Zr5Sn3N (21-32) in P63/mcm by DFT (r2SCAN) => surface energy γ 1.63 J/m^2
Na2PbIn2O6 (0 0 1) in C2/m by DFT (r2SCAN) (remark: may be polar) => surface energy γ 1.51 J/m^2
Ti5Nb2O14 in P42/mnm by DFT (r2SCAN) => V/N 10.9 Å³/atom
Ca2Pt2In in C2/c by r²SCAN+rVV10 => E_form -0.96 eV/atom
Zr10In3Sb3 in Fmm2, (111) surface by DFT (r2SCAN) => surface energy γ 1.47 J/m^2
BiInTe (0001) in P-3m1 by r²SCAN+rVV10 => surface energy γ 0.15 J/m^2
HfMnCo4 in F-43m by DFT (r2SCAN) => largest local moment 3.77 μ_B, μ_0M 1.44 T, absolute spin polarisation at the Fermi level 62 %, min(E_non-FM) − E_FM 96 meV per magnetic atom
BiSb3Te3S3 (2 0 -1) in Cm by r²SCAN+rVV10 => surface energy γ 0.30 J/m^2
MgHgF4 in P21/c by hybrid DFT (HSE06) => computed smallest direct gap 4.36 eV
magnesium silicide in Fm-3m by G₀W₀@r²SCAN, before the exciton => computed QP gap E_g (G₀W₀, no e–h interaction) 0.77 eV
magnesium boron nitride in P63/mmc by hybrid DFT (HSE06) => min[E_CB2(k) − E_CB1(k)] for k near the CBM (HSE06, up to 5 eV) 0.32 eV
Co7Ni2 in P-31m by DFT (PBEsol) => density ρ 9.41 g/cm³, energy relative to competing phases 29 meV atom⁻¹, DOS at the Fermi level 1.04 per eV per atom